Simulation summary

Ba<sub>3</sub>Ag<sub>2</sub>Sb<sub>4</sub> (space group No. 12)
functional: WC
remark: doubtful: it includes the strain energy of another functional's geometry
E<sub>f</sub>: -0.73 eV per atom

Fe<sub>4</sub>CoRh (space group No. 216)
functional: GGA-PBEsol
bulk elastic modulus: 213 GPa

Xe (space group Im-3m)
functional: HSE06+D3
density: 2.994 g/cc
mean NN distance: 4.556 Å
lattice parameter a: 5.261 Å
min. NN distance for Xe: 4.556 Å
expt.: Xe (solid, Fm-3m): density = 3.78 g/cm³ (solid, cryogenic)

SnSbSe<sub>2</sub> (space group No. 11)
functional: r2SCAN meta-GGA
E<sub>f</sub>: -0.26 eV per atom

BaPbAl<sub>4</sub>Se<sub>4</sub>Te<sub>4</sub> (space group No. 21), on the lattice of BaCaAl4Se4Te4
functional: HSE12
theoretical E<sub>g</sub>: 2.80 eV

SrBi<sub>4</sub>O<sub>6</sub>Br<sub>2</sub> (space group No. 139)
functional: HSE06+D3(BJ)
c<sub>44</sub>: 31.90 GPa
polycrystalline Poisson's ratio ν (Hill average): 0.236

YSeCl (space group Pmmn)
functional: r2SCAN+D3(BJ)
mean atomic volume: 28.5 Å³/atom

In<sub>2</sub>Ge<sub>2</sub>Te<sub>7</sub> (space group No. 12)
functional: MACE-MPA-0 (machine-learned potential)
wavenumber of the lowest-lying optical phonon at the Brillouin zone centre (negative if imaginary): -46.75 cm⁻¹

MgAuSb (space group No. 194)
functional: sX-LDA
electronic density of states near the Fermi level (within about 0.2 eV): 0.218 states/eV per atom

2H-CuAlO2 (space group P63/mmc), +0.5% biaxial strain in the (10-10) plane
functional: HSE06 hybrid DFT
electron effective mass m*: 0.66 m_e

C<sub>14</sub>H<sub>22</sub>CuN<sub>4</sub> (space group No. 2), at 1 GPa
functional: r2SCAN+D3(BJ)-ATM
remark: doubtful
harmonic average of the effective mass of holes over crystal directions: 6.314 m_e

Pu<sub>2</sub>Au<sub>2</sub>In (space group No. 127)
functional: PBEsol+D3(BJ)
remark: not the ground state
mean atomic volume: 22.2 Å³/atom

Hg<sub>2</sub>BeSTe<sub>2</sub> (space group No. 119)
functional: optPBE-vdW
wavenumber of the lowest-lying optical phonon at the Brillouin zone centre (negative if imaginary): 18.41 cm⁻¹

FePSe<sub>4</sub> (space group No. 12)
functional: r2SCAN+rVV10
net spin moment: 0.17 μB/atom

Ni<sub>2</sub>P (space group No. 136)
functional: r2SCAN meta-GGA
density: 6.045 g/cc
mean NN distance: 2.141 Å
lattice parameter a: 4.769 Å
c-axis lattice parameter: 3.584 Å
avg. NN distance at the P site (6 neighbors): 2.163 Å
expt.: Ni2P (P-62m): density = 7.33 g/cm³ (300 K)

SrCoPdO6 (space group P312)
functional: r2SCAN meta-GGA
net spin moment: 0.33 μB/atom